DFT results

ordered W₀.₅Mo₀.₅PBr (P-6m2, #187) (keeping the WMoP₂Cl₂ lattice) was studied in PBE+D3(BJ) (remark: doubtful: the average over energy may be far from the value at the Fermi level itself, and can even change the other way), where its N(E) within ~0.2 eV of EF equals 0.757 states/eV per atom.

Within DFT (LDA), simple cubic Bi (Pm-3m, #221) is found to have a N(E) within ~0.2 eV of EF of 0.539 states/eV per atom and an average vF of 17.24 10⁵ m/s.